With HSE06 hybrid DFT, we obtain for the point defect Sc_Si in diamond cubic Si [Fd-3m] (in its lowest form at each charge) a hydrostatic strain-induced shift in formation energy for charge state q = -1 at ΔV/V = -1.5%, with EF at the valence band maximum of 141 meV, a hydrostatic strain-induced shift in formation energy for charge state q = -1 at ΔV/V = +1.5%, with EF at the valence band maximum of -140 meV, a change in defect formation energy at -2% biaxial strain in the (001) plane, most favorable orientation, charge state -1, Fermi level at the VBM of 100 meV, a change in defect formation energy at +2% biaxial strain in the (001) plane, most favorable orientation, charge state -1, Fermi level at the VBM of -434 meV, a formation energy at -1% strain under [110] uniaxial stress relative to the unstrained crystal, charge state -1, energetically most favourable orientation, Fermi level at the valence band maximum of -26 meV and a formation energy at +1% strain under [110] uniaxial stress relative to the unstrained crystal, charge state -1, energetically most favourable orientation, Fermi level at the valence band maximum of -101 meV.

With DFT (PBEsol), we obtain for Sn on Ni's site in NiSi2 [Fm-3m] (remark: not checked against measurements) a change in defect formation energy at -1.5% volumetric strain under hydrostatic deformation of 399 meV, a change in defect formation energy at +1.5% volumetric strain under hydrostatic deformation of -387 meV, an E_f(ε) − E_f(0) for biaxial strain ε = -2% in the (001) plane of 425 meV, an E_f(ε) − E_f(0) for biaxial strain ε = +2% in the (001) plane of -145 meV, a change in defect formation energy at -1% strain under uniaxial stress along [100] of 61 meV and a change in defect formation energy at +1% strain under uniaxial stress along [100] of -28 meV.

Calculations on the (V_O–Mg_Ga) defect complex in monoclinic Ga2O3 (in its lowest form at each charge) with HSE06 hybrid DFT (remark: not checked against measurements) yield a hydrostatic strain-induced shift in formation energy for charge state q = -1 at ΔV/V = -1.5%, with EF at the valence band maximum of -9 meV, a hydrostatic strain-induced shift in formation energy for charge state q = -1 at ΔV/V = +1.5%, with EF at the valence band maximum of -3 meV, a ΔE_form (-2% biaxial strain, (001) plane, q = -1, EF at VBM) of -126 meV, a ΔE_form (+2% biaxial strain, (001) plane, q = -1, EF at VBM) of -35 meV, a ΔE^f (q = -1, EF = Ev, σ ∥ [100], ε = -1%) of 44 meV and a ΔE^f (q = -1, EF = Ev, σ ∥ [100], ε = +1%) of -50 meV.

Calculations on the (V_Zn–V_O) defect complex in wurtzite ZnO (in its lowest form at each charge) with HSE06 hybrid DFT (remark: not checked against measurements) yield a hydrostatic strain-induced shift in formation energy for charge state q = +2 at ΔV/V = -1.5%, with EF at the valence band maximum of 201 meV, a hydrostatic strain-induced shift in formation energy for charge state q = +2 at ΔV/V = +1.5%, with EF at the valence band maximum of -221 meV, a ΔE_form (+2% biaxial strain, (001) plane, q = +2, EF at VBM) of -460 meV, a formation energy at -1% strain under [100] uniaxial stress relative to the unstrained crystal, charge state +2, energetically most favourable orientation, Fermi level at the valence band maximum of 82 meV and a formation energy at +1% strain under [100] uniaxial stress relative to the unstrained crystal, charge state +2, energetically most favourable orientation, Fermi level at the valence band maximum of -30 meV.

Calculations on the (B_C–B_C) defect complex in C [Fd-3m] (in its lowest form at each charge) with HSE06 hybrid DFT yield a change in defect formation energy at -1.5% volumetric strain under hydrostatic deformation, charge state 0 of 190 meV, a change in defect formation energy at +1.5% volumetric strain under hydrostatic deformation, charge state 0 of -190 meV, a formation energy relative to the unstrained crystal at -2% biaxial strain in the (001) plane, most stable orientation, defect charge 0 of 386 meV, a formation energy relative to the unstrained crystal at +2% biaxial strain in the (001) plane, most stable orientation, defect charge 0 of -491 meV, a change in defect formation energy at -1% strain under uniaxial stress along [110] for charge state 0, most favorable orientation of 69 meV and a change in defect formation energy at +1% strain under uniaxial stress along [110] for charge state 0, most favorable orientation of -134 meV.

Calculations on Hf on Al's site next to a vacancy of Al in wurtzite AlN [P63mc] (in its lowest form at each charge) with HSE06 hybrid DFT (remark: not checked against measurements) yield a change in defect formation energy at -1.5% volumetric strain under hydrostatic deformation, charge state 0 of 190 meV, a change in defect formation energy at +1.5% volumetric strain under hydrostatic deformation, charge state 0 of -199 meV, a change in defect formation energy at -2% biaxial strain in the (001) plane for charge state 0 of 631 meV, a change in defect formation energy at +2% biaxial strain in the (001) plane for charge state 0 of -752 meV, a change in defect formation energy at -1% strain under uniaxial stress along [100] for charge state 0, most favorable orientation of 116 meV and a change in defect formation energy at +1% strain under uniaxial stress along [100] for charge state 0, most favorable orientation of -138 meV.

Calculations on interstitial Ga in InGaZnO4 [P2/m] (with its cations ordered, in its lowest form at each charge) with HSE06 hybrid DFT (remark: the same atoms are lower as another defect; not checked against measurements) yield a hydrostatic strain-induced shift in formation energy for charge state q = +3 at ΔV/V = -1.5%, with EF at the valence band maximum of 390 meV, a hydrostatic strain-induced shift in formation energy for charge state q = +3 at ΔV/V = +1.5%, with EF at the valence band maximum of -373 meV, a ΔE_form (-2% biaxial strain, (001) plane, q = +3, EF at VBM) of -564 meV, a ΔE_form (+2% biaxial strain, (001) plane, q = +3, EF at VBM) of 529 meV, a ΔE^f (q = +3, EF = Ev, σ ∥ [100], ε = -1%) of -50 meV and a ΔE^f (q = +3, EF = Ev, σ ∥ [100], ε = +1%) of 43 meV.

Calculations on the point defect Rh_Si in 3C-SiC [F-43m] (in its lowest form at each charge) with HSE06 hybrid DFT (remark: not checked against measurements) yield a hydrostatic strain-induced shift in formation energy for charge state q = +1 at ΔV/V = -1.5%, with EF at the valence band maximum of 91 meV, a hydrostatic strain-induced shift in formation energy for charge state q = +1 at ΔV/V = +1.5%, with EF at the valence band maximum of -87 meV, a change in defect formation energy at -2% biaxial strain in the (001) plane, most favorable orientation, charge state +1, Fermi level at the VBM of 242 meV, a change in defect formation energy at +2% biaxial strain in the (001) plane, most favorable orientation, charge state +1, Fermi level at the VBM of -7 meV, a formation energy at -1% strain under [110] uniaxial stress relative to the unstrained crystal, charge state +1, energetically most favourable orientation, Fermi level at the valence band maximum of 110 meV and a formation energy at +1% strain under [110] uniaxial stress relative to the unstrained crystal, charge state +1, energetically most favourable orientation, Fermi level at the valence band maximum of -2 meV.

With DFT (PBEsol), we obtain for the point defect V_Si in C54 TiSi2 (remark: not checked against measurements) a change in defect formation energy at -1.5% volumetric strain under hydrostatic deformation of -18 meV, a change in defect formation energy at +1.5% volumetric strain under hydrostatic deformation of 12 meV, an E_f(ε) − E_f(0) for biaxial strain ε = -2% in the (001) plane of -96 meV, an E_f(ε) − E_f(0) for biaxial strain ε = +2% in the (001) plane of 7 meV, a change in defect formation energy at -1% strain under uniaxial stress along [100] of -7 meV and a change in defect formation energy at +1% strain under uniaxial stress along [100] of -7 meV.

Calculations on the point defect Mn_Ga in wurtzite GaN [P6_3mc] (in its lowest form at each charge) with HSE06 hybrid DFT (remark: not checked against measurements) yield a hydrostatic strain-induced shift in formation energy for charge state q = +1 at ΔV/V = -1.5%, with EF at the valence band maximum of -6 meV, a hydrostatic strain-induced shift in formation energy for charge state q = +1 at ΔV/V = +1.5%, with EF at the valence band maximum of 4 meV, a ΔE_form (-2% biaxial strain, (001) plane, q = +1, EF at VBM) of -62 meV, a ΔE_form (+2% biaxial strain, (001) plane, q = +1, EF at VBM) of 5 meV, a formation energy at -1% strain under [100] uniaxial stress relative to the unstrained crystal, charge state +1, energetically most favourable orientation, Fermi level at the valence band maximum of 20 meV and a formation energy at +1% strain under [100] uniaxial stress relative to the unstrained crystal, charge state +1, energetically most favourable orientation, Fermi level at the valence band maximum of -24 meV.

Calculations on the point defect F_O in theta-Al2O3 (in its lowest form at each charge) with HSE06 hybrid DFT (remark: not checked against measurements) yield a hydrostatic strain-induced shift in formation energy for charge state q = -1 at ΔV/V = -1.5%, with EF at the valence band maximum of 124 meV, a hydrostatic strain-induced shift in formation energy for charge state q = -1 at ΔV/V = +1.5%, with EF at the valence band maximum of -125 meV, a ΔE_form (+2% biaxial strain, (001) plane, q = -1, EF at VBM) of -460 meV, a ΔE^f (q = -1, EF = Ev, σ ∥ [100], ε = -1%) of 22 meV and a ΔE^f (q = -1, EF = Ev, σ ∥ [100], ε = +1%) of -27 meV.

Calculations on the point defect H_i in wurtzite BeO (in its lowest form at each charge) with HSE06 hybrid DFT (remark: not checked against measurements) yield a hydrostatic strain-induced shift in formation energy for charge state q = +1 at ΔV/V = -1.5%, with EF at the valence band maximum of 98 meV, a hydrostatic strain-induced shift in formation energy for charge state q = +1 at ΔV/V = +1.5%, with EF at the valence band maximum of -98 meV, a ΔE_form (-2% biaxial strain, (001) plane, q = +1, EF at VBM) of 168 meV, a ΔE_form (+2% biaxial strain, (001) plane, q = +1, EF at VBM) of -55 meV, a ΔE^f (q = +1, EF = Ev, σ ∥ [100], ε = -1%) of 25 meV and a ΔE^f (q = +1, EF = Ev, σ ∥ [100], ε = +1%) of -9 meV.

Calculations on interstitial H next to interstitial O in alpha-quartz SiO2 [P3221] (in its lowest form at each charge) with HSE06 hybrid DFT (remark: not checked against measurements) yield a hydrostatic strain-induced shift in formation energy for charge state q = +1 at ΔV/V = -1.5%, with EF at the valence band maximum of 32 meV, a hydrostatic strain-induced shift in formation energy for charge state q = +1 at ΔV/V = +1.5%, with EF at the valence band maximum of -24 meV, a ΔE_form (-2% biaxial strain, (001) plane, q = +1, EF at VBM) of 85 meV, a ΔE_form (+2% biaxial strain, (001) plane, q = +1, EF at VBM) of -37 meV, a formation energy at -1% strain under [100] uniaxial stress relative to the unstrained crystal, charge state +1, energetically most favourable orientation, Fermi level at the valence band maximum of 6 meV and a formation energy at +1% strain under [100] uniaxial stress relative to the unstrained crystal, charge state +1, energetically most favourable orientation, Fermi level at the valence band maximum of -11 meV.

With HSE06 hybrid DFT, we obtain for the (H_i–Ti_Hf) defect complex in monoclinic HfO2 (in its lowest form at each charge) (remark: the pair may not be bound; the supercell may bias an open shell's anisotropy; not checked against measurements) a hydrostatic strain-induced shift in formation energy for charge state q = -2 at ΔV/V = -1.5%, with EF at the valence band maximum of 63 meV, a hydrostatic strain-induced shift in formation energy for charge state q = -2 at ΔV/V = +1.5%, with EF at the valence band maximum of -23 meV, a ΔE_form (+2% biaxial strain, (001) plane, q = -2, EF at VBM) of -164 meV, a ΔE^f (q = -2, EF = Ev, σ ∥ [100], ε = -1%) of 107 meV and a ΔE^f (q = -2, EF = Ev, σ ∥ [100], ε = +1%) of -100 meV.

Calculations on the point defect Si_Ir in fcc Ir [Fm-3m] with DFT (PBEsol) (remark: this method missed its lab check) yield a change in defect formation energy at -1.5% volumetric strain under hydrostatic deformation of -61 meV, a change in defect formation energy at +1.5% volumetric strain under hydrostatic deformation of 53 meV, an E_f(ε) − E_f(0) for biaxial strain ε = -2% in the (111) plane of -173 meV, an E_f(ε) − E_f(0) for biaxial strain ε = +2% in the (111) plane of 51 meV, a change in defect formation energy at -1% strain under uniaxial stress along [100] of -26 meV and a change in defect formation energy at +1% strain under uniaxial stress along [100] of 7 meV.

With HSE06 hybrid DFT, we obtain for the point defect P_O in MgO [Fm-3m] (in its lowest form at each charge) (remark: not checked against measurements) a hydrostatic strain-induced shift in formation energy for charge state q = -1 at ΔV/V = -1.5%, with EF at the valence band maximum of 392 meV, a hydrostatic strain-induced shift in formation energy for charge state q = -1 at ΔV/V = +1.5%, with EF at the valence band maximum of -383 meV, a change in defect formation energy at -2% biaxial strain in the (001) plane, most favorable orientation, charge state -1, Fermi level at the VBM of 694 meV, a change in defect formation energy at +2% biaxial strain in the (001) plane, most favorable orientation, charge state -1, Fermi level at the VBM of -692 meV, a formation energy at -1% strain under [110] uniaxial stress relative to the unstrained crystal, charge state -1, energetically most favourable orientation, Fermi level at the valence band maximum of 136 meV and a formation energy at +1% strain under [110] uniaxial stress relative to the unstrained crystal, charge state -1, energetically most favourable orientation, Fermi level at the valence band maximum of -212 meV.

Calculations on the (H_i–Si_N) defect complex in beta-Si3N4 (in its lowest form at each charge) with HSE06 hybrid DFT (remark: the pair may not be bound; not checked against measurements) yield a hydrostatic strain-induced shift in formation energy for charge state q = +2 at ΔV/V = -1.5%, with EF at the valence band maximum of 436 meV, a hydrostatic strain-induced shift in formation energy for charge state q = +2 at ΔV/V = +1.5%, with EF at the valence band maximum of -434 meV, a ΔE_form (-2% biaxial strain, (001) plane, q = +2, EF at VBM) of 1440 meV, a ΔE_form (+2% biaxial strain, (001) plane, q = +2, EF at VBM) of -1528 meV, a formation energy at -1% strain under [100] uniaxial stress relative to the unstrained crystal, charge state +2, energetically most favourable orientation, Fermi level at the valence band maximum of 213 meV and a formation energy at +1% strain under [100] uniaxial stress relative to the unstrained crystal, charge state +2, energetically most favourable orientation, Fermi level at the valence band maximum of -217 meV.

With HSE06 hybrid DFT, we obtain for the (Ga_Hf–F_O) defect complex in ordered Hf0.5Zr0.5O2 [Pc] (an ordered alloy, in its lowest form at each charge) (remark: not checked against measurements) a change in defect formation energy at -1.5% volumetric strain under hydrostatic deformation, charge state 0 of -17 meV, a change in defect formation energy at +1.5% volumetric strain under hydrostatic deformation, charge state 0 of 2 meV, a change in defect formation energy at -2% biaxial strain in the (001) plane for charge state 0 of -62 meV, a change in defect formation energy at +2% biaxial strain in the (001) plane for charge state 0 of -79 meV, a ΔE^f (q = 0, σ ∥ [100], ε = -1%) of 18 meV and a ΔE^f (q = 0, σ ∥ [100], ε = +1%) of -31 meV.

Calculations on Ga on Nb's site in Nb [Im-3m] with DFT (PBEsol) (remark: this method makes the host too soft in shear; this method missed its lab check) yield a change in defect formation energy at -1.5% volumetric strain under hydrostatic deformation of -55 meV, a change in defect formation energy at +1.5% volumetric strain under hydrostatic deformation of 50 meV, an E_f(ε) − E_f(0) for biaxial strain ε = -2% in the (110) plane of -46 meV, an E_f(ε) − E_f(0) for biaxial strain ε = +2% in the (110) plane of 40 meV, a change in defect formation energy at -1% strain under uniaxial stress along [100] of -15 meV and a change in defect formation energy at +1% strain under uniaxial stress along [100] of 7 meV.

Calculations on the point defect Mg_Zr in m-ZrO2 (in its lowest form at each charge) with HSE06 hybrid DFT (remark: not checked against measurements) yield a change in defect formation energy at -1.5% volumetric strain under hydrostatic deformation, charge state 0 of -3 meV, a change in defect formation energy at +1.5% volumetric strain under hydrostatic deformation, charge state 0 of 27 meV, a change in defect formation energy at -2% biaxial strain in the (001) plane for charge state 0 of -94 meV, a change in defect formation energy at +2% biaxial strain in the (001) plane for charge state 0 of 11 meV, a ΔE^f (q = 0, σ ∥ [100], ε = -1%) of 31 meV and a ΔE^f (q = 0, σ ∥ [100], ε = +1%) of -26 meV.

With HSE06 hybrid DFT, we obtain for the point defect V_Ge in rutile GeO2 [P4_2/mnm] (in its lowest form at each charge) (remark: the same atoms are lower as another defect; a doubtful state; the supercell may bias an open shell's anisotropy; not checked against measurements) a change in defect formation energy at -1.5% volumetric strain under hydrostatic deformation, charge state 0 of 229 meV, a change in defect formation energy at +1.5% volumetric strain under hydrostatic deformation, charge state 0 of -254 meV, a change in defect formation energy at -2% biaxial strain in the (001) plane for charge state 0 of 545 meV, a change in defect formation energy at +2% biaxial strain in the (001) plane for charge state 0 of -683 meV, a ΔE^f (q = 0, σ ∥ [100], ε = -1%) of 78 meV and a ΔE^f (q = 0, σ ∥ [100], ε = +1%) of -94 meV.

Calculations on the point defect Bi_Hf in zircon-type HfSiO4 (in its lowest form at each charge) with HSE06 hybrid DFT (remark: not checked against measurements) yield a hydrostatic strain-induced shift in formation energy for charge state q = +1 at ΔV/V = -1.5%, with EF at the valence band maximum of 33 meV, a hydrostatic strain-induced shift in formation energy for charge state q = +1 at ΔV/V = +1.5%, with EF at the valence band maximum of -34 meV, a ΔE_form (-2% biaxial strain, (001) plane, q = +1, EF at VBM) of 2 meV, a ΔE_form (+2% biaxial strain, (001) plane, q = +1, EF at VBM) of -11 meV, a ΔE^f (q = +1, EF = Ev, σ ∥ [100], ε = -1%) of 3 meV and a ΔE^f (q = +1, EF = Ev, σ ∥ [100], ε = +1%) of -2 meV.

With DFT (PBEsol), we obtain for the point defect Ge_Ru in hcp Ru (remark: this method missed its lab check) a change in defect formation energy at -1.5% volumetric strain under hydrostatic deformation of 27 meV, a change in defect formation energy at +1.5% volumetric strain under hydrostatic deformation of -32 meV, an E_f(ε) − E_f(0) for biaxial strain ε = -2% in the (001) plane of -23 meV, an E_f(ε) − E_f(0) for biaxial strain ε = +2% in the (001) plane of -38 meV, a change in defect formation energy at -1% strain under uniaxial stress along [100] of -4 meV and a change in defect formation energy at +1% strain under uniaxial stress along [100] of -5 meV.

Calculations on the point defect Sc_Al in B2 RuAl with DFT (PBEsol) (remark: not checked against measurements) yield a change in defect formation energy at -1.5% volumetric strain under hydrostatic deformation of 117 meV, a change in defect formation energy at +1.5% volumetric strain under hydrostatic deformation of -114 meV, an E_f(ε) − E_f(0) for biaxial strain ε = -2% in the (001) plane of 171 meV, an E_f(ε) − E_f(0) for biaxial strain ε = +2% in the (001) plane of -150 meV, a change in defect formation energy at -1% strain under uniaxial stress along [100] of 28 meV and a change in defect formation energy at +1% strain under uniaxial stress along [100] of -26 meV.

With RPBE, we obtain for the point defect Ga_Ni in fcc Ni (remark: this method missed its lab check) a change in defect formation energy at -1.5% volumetric strain under hydrostatic deformation of 41 meV, a change in defect formation energy at +1.5% volumetric strain under hydrostatic deformation of -40 meV, an E_f(ε) − E_f(0) for biaxial strain ε = -2% in the (111) plane of 78 meV, an E_f(ε) − E_f(0) for biaxial strain ε = +2% in the (111) plane of -75 meV, a change in defect formation energy at -1% strain under uniaxial stress along [100] of 7 meV and a change in defect formation energy at +1% strain under uniaxial stress along [100] of -8 meV.

Calculations on the (O_N–O_N) defect complex in c-BN (in its lowest form at each charge) with HSE06 hybrid DFT (remark: the pair may not be bound; not checked against measurements) yield a hydrostatic strain-induced shift in formation energy for charge state q = +2 at ΔV/V = -1.5%, with EF at the valence band maximum of 54 meV, a hydrostatic strain-induced shift in formation energy for charge state q = +2 at ΔV/V = +1.5%, with EF at the valence band maximum of -55 meV, a change in defect formation energy at -2% biaxial strain in the (001) plane, most favorable orientation, charge state +2, Fermi level at the VBM of 305 meV, a change in defect formation energy at +2% biaxial strain in the (001) plane, most favorable orientation, charge state +2, Fermi level at the VBM of 232 meV, a formation energy at -1% strain under [110] uniaxial stress relative to the unstrained crystal, charge state +2, energetically most favourable orientation, Fermi level at the valence band maximum of 127 meV and a formation energy at +1% strain under [110] uniaxial stress relative to the unstrained crystal, charge state +2, energetically most favourable orientation, Fermi level at the valence band maximum of 56 meV.